{"formula": "cubic diamond (carbon)", "case": "Si(C)–Mg(C), charge +1, spin 1/2, about Cs symmetry, nucleus: C with 3 C at 1.52 to 1.53 Å and 1 Si at 1.82 Å, 4.18 Å from the atom with the most spin", "xc": "PBEsol on HSE06 geometries", "remark": "probably depends on the cell's size", "¹³C Fermi contact term a [MHz]": 13.1, "¹³C anisotropic hyperfine parameter b (A∥ = a + 2b) [MHz]": 8.65, "integrated spin magnetization in the atom's Voronoi volume [electrons]": 0.069}
{"formula": "4H-silicon carbide", "case": "point defect Ru(Si), 4H polytype, charge -1, spin 1/2, on the hexagonal site of Si, about Cs symmetry, nucleus: C with 3 Si at 1.85 to 1.87 Å and 1 Ru at 2.00 Å, 2.0 Å from the atom with the most spin, mean of 2 alike", "xc": "DD-PBE0 on HSE06 geometries", "¹³C Fermi contact term a [MHz]": -7.93, "¹³C anisotropic hyperfine parameter b (A∥ = a + 2b) [MHz]": 3.26, "integrated spin magnetization in the atom's Voronoi volume [electrons]": 0.037}